compound, system, theory, remark, result
a-SiO2 (4.1 OH/nm²), "reaction [C4H9O3P]H* + Hf(NEtMe)4 → [C4H9O3P]Hf(NEtMe)3* + HNEtMe (Hf(NEtMe)4 = tetrakis(ethylmethylamido)hafnium) at a full inhibitor layer of butylphosphonic acid (bound by BuPO3H2 + OH* → PC4H10O3* + H2O; 3.4 per nm²), 1.45 nm² cell, gas at 10 Pa", transition-state theory on ωB97M-V//r²SCAN+rVV10, "not checked against measurements; a chelated product may be lower; from a constrained structure, not a true saddle; one patch of a glass that a learned potential made; the slab has a lower form; the top may be a constrained point on the way into the layer; with estimated vibrations", log10 of the reverse rate constant in s⁻¹ at 250 °C -4.4
bare Ru(0001), "reaction Hf(NEtMe)4 → C12H31HfN4* + H* (by C-H scission; Hf(NEtMe)4 = tetrakis(ethylmethylamido)hafnium) at a full inhibitor layer of 3-hexyne (bound by hexyne → C6H9* + ½ H2; 3.2 per nm²), less one molecule per cell,, 1.57 nm² cell, gas at 10 Pa", transition-state theory on r²SCAN+rVV10, "not checked against measurements; a product has no bond to the surface, and might desorb; an unconfirmed saddle; with estimated vibrations", log10 of the reverse rate constant in s⁻¹ at 250 °C 8.5
bare Cu(111) slab, "reaction [CH2O3S]H* + RuO4 → [CH2O3S]ORuO2(OH)* at a full inhibitor layer of methanesulfonic acid (bound by MeSO3H → CH3SO3* + ½ H2; 5.4 per nm²), 1.48 nm² cell, gas at 10 Pa", transition-state theory on optB88-vdW//r²SCAN+rVV10, not checked against measurements; an unconfirmed saddle; the reference layer relaxed to a lower form; with estimated vibrations, log10 of the reverse rate constant in s⁻¹ at 250 °C -4.4; log10 of the reactive sticking coefficient at 250 °C -12.1
bare Mo(110) slab, "reaction MoCl5 → MoCl4* + Cl* at a full inhibitor layer of pyrrole (bound by pyrrole → C4H4N* + ½ H2; 4.6 per nm²), 1.54 nm² cell, gas at 10 Pa", transition-state theory on r²SCAN+rVV10, "not checked against measurements; each molecule is taken to wait as the bound ion; from a constrained structure, not a true saddle; the inhibitors move aside, over an unknown barrier; the top may be a constrained point on the way into the layer; with estimated vibrations", log10 of the reverse rate constant in s⁻¹ at 400 °C 1.6
a-HfO2 (6.7 OH/nm²), "reaction O-H* + HfI4 → O-HfI3* + HI at a full inhibitor layer of bis(dimethylamino)dimethylsilane (bound by SiMe2(NMe2)2 + H* → SiC4H12N* + C2H7N; 1.7 per nm²), less one molecule per cell,, 1.19 nm² cell, gas at 10 Pa", transition-state theory on optB88-vdW//r²SCAN+rVV10, "not checked against measurements; from a constrained structure, not a true saddle; one patch of a glass that a learned potential made; other bonds change too; the top may be a constrained point on the way into the layer; with estimated vibrations", log10 of the reverse rate constant in s⁻¹ at 250 °C 1.3
"AlN(0001), with NH2 on three in four of the top Al atoms and NH3 on the rest", "reaction N-H* + MoF6 → N-MoF5* + HF, 1.00 nm² cell, gas at 10 Pa", transition-state theory on ωB97M-V//r²SCAN+rVV10, "r2SCAN+rVV10 missed its lab check on sticking probabilities; a lower path may exist; a proton moves first, over the path's highest saddle; other bonds change too; the polar slab has an unscreened field", log10 of the reverse rate constant in s⁻¹ at 250 °C 3.2
amorphous Al2O3 with 7.2 OH per nm², "reaction [CH3O3S]* + MoCl5 → Cl* + [CH3O3S]MoCl4 at a full inhibitor layer of methanesulfonic acid (bound by MeSO3H + OH* → CH3SO3* + H2O; 3.6 per nm²), 1.11 nm² cell, gas at 10 Pa", transition-state theory on rev-vdW-DF2//r²SCAN+rVV10, "not checked against measurements; from a constrained structure, not a true saddle; in the adsorbed product the ligand only bridges to the surface; one patch of a glass that a learned potential made; the slab has a lower form; the true top may be higher; with estimated vibrations", log10 of the reverse rate constant in s⁻¹ at 400 °C 6.7
bare W(110) slab, "reaction Si2Cl6 → Si(SiCl3)Cl2* + Cl* at a full inhibitor layer of (dimethylamino)trimethylsilane (bound by SiMe3(NMe2) → SiC5H14N* + ½ H2; 2.0 per nm²), less one molecule per cell,, 1.48 nm² cell, gas at 10 Pa", transition-state theory on r²SCAN+rVV10, not checked against measurements; an unconfirmed saddle; other bonds change too; with estimated vibrations, log10 of the reverse rate constant in s⁻¹ at 400 °C -2.5; log10 of the reactive sticking coefficient at 400 °C 0.0
"bare WC(0001), ending in W", "reaction Ru(EtCp)2 → C14H17Ru* + H* (by C-H scission; Ru(EtCp)2 = bis(ethylcyclopentadienyl)ruthenium) at a full inhibitor layer of aniline (bound by aniline → C6H6N* + ½ H2; 3.4 per nm²), less one molecule per cell,, 0.88 nm² cell, gas at 10 Pa", transition-state theory on rev-vdW-DF2//r²SCAN+rVV10, not checked against measurements; with estimated vibrations, log10 of the reverse rate constant in s⁻¹ at 250 °C 4.5; log10 of the reactive sticking coefficient at 250 °C 0.0
bare Pt(111) slab, "reaction MoCl5 → MoCl4* + Cl* at a full inhibitor layer of aniline (bound by aniline → aniline*; 1.8 per nm²), less one molecule per cell,, 1.67 nm² cell, gas at 10 Pa", transition-state theory on rev-vdW-DF2//r²SCAN+rVV10, not checked against measurements; its electronic state is in doubt; with estimated vibrations, log10 of the reverse rate constant in s⁻¹ at 400 °C 10.8
hydroxylated m-ZrO2(-111) surface (4.5 bridging OH/nm²), "reaction [C2H5O]* + HfCl4 → Cl* + [C2H5O]HfCl3* at a full inhibitor layer of ethanol (bound by EtOH + OH* → C2H5O* + H2O; 4.5 per nm²), 1.33 nm² cell, gas at 10 Pa", transition-state theory on rev-vdW-DF2//r²SCAN+rVV10, "not checked against measurements; from a constrained structure, not a true saddle; in the adsorbed product the ligand only bridges to the surface; other bonds change too; with estimated vibrations", log10 of the reverse rate constant in s⁻¹ at 250 °C -5.1
clean TiN (100) facet, "reaction [C2H3O2]* + Zr(NMe2)4 → NMe2* + [C2H3O2]Zr(NMe2)3* (Zr(NMe2)4 = tetrakis(dimethylamido)zirconium) at a full inhibitor layer of acetic acid (bound by AcOH → C2H3O2* + ½ H2; 5.6 per nm²), less one molecule per cell,, 1.78 nm² cell, gas at 10 Pa", transition-state theory on optB88-vdW//r²SCAN+rVV10, "not checked against measurements; from a constrained structure, not a true saddle; the top may be a constrained point on the way into the layer; with estimated vibrations", log10 of the reverse rate constant in s⁻¹ at 250 °C 12.7
a-Si3N4 with 4.3 NH2/nm² and 4.3 NH/nm², "reaction [C4H10N]H* + HfCp(NMe2)3 → [C4H10N]Hf(C5H5)(NMe2)2* + HNMe2 (HfCp(NMe2)3 = (cyclopentadienyl)tris(dimethylamido)hafnium) at a full inhibitor layer of butylamine (bound by BuNH2 → C4H11N*; 1.7 per nm²), 1.16 nm² cell, gas at 10 Pa", transition-state theory on HSE06-D3(BJ)//r²SCAN+rVV10, "not checked against measurements; a product has no bond to the surface, and might desorb; an unconfirmed saddle; its edge-sharing tetrahedra may be unusually reactive; one patch of a glass that a learned potential made; other bonds change too; the slab has a lower form; with estimated vibrations", log10 of the reverse rate constant in s⁻¹ at 250 °C 9.5
clean C54-TiSi2(001) surface, "reaction Mo(cht)(CO)3 → Mo(cht)(CO)2* + CO* (Mo(cht)(CO)3 = tricarbonyl(cycloheptatriene)molybdenum), 1.57 nm² cell, gas at 10 Pa", transition-state theory on r²SCAN+rVV10, "this method missed its lab check on sticking probabilities; a lower, reacted state exists; a structure isn't fully relaxed; other bonds change too; the slab has a lower form", log10 of the reverse rate constant in s⁻¹ at 250 °C 9.1